DFT results

Calculations on POF3(a) → PF3(a) + O(a) on the Rh(100) facet with rev-vdW-DF2 yield a d(O–P) at the transition state for the bond being cleaved of 2.18 angstrom, a rigid-slab imaginary frequency at the first-order saddle point, given as a positive number of 189 cm^-1, a Q_ads^TS (Bader, net) of -0.75 e and an E_ZPE(TS) − E_ZPE(IS) of -0.02 eV.
With rev-vdW-DF2, we obtain for PFO(a) → PF(a) + O(a) on the Pt(111) facet a d(O–P) at the transition state for the bond being cleaved of 2.26 angstrom, a rigid-slab imaginary frequency at the first-order saddle point, given as a positive number of 231 cm^-1, a Q_ads^TS (Bader, net) of -0.12 e and an E_ZPE(TS) − E_ZPE(IS) of -0.04 eV.